{"formula": "suredaite (PbSnS3)", "xc": "a model fitted to full electron-phonon transport (PBEsol, on bands fitted to HSE06's, with spin-orbit coupling)", "p-type PF_max [μW/(cm K²)]": 7.9}
{"formula": "AgZn2GaSe4", "sg": "I-42m", "xc": "a model fitted to full electron-phonon transport (PBEsol, on bands fitted to HSE06's, with spin-orbit coupling)", "p-type PF_max [μW/(cm K²)]": 11}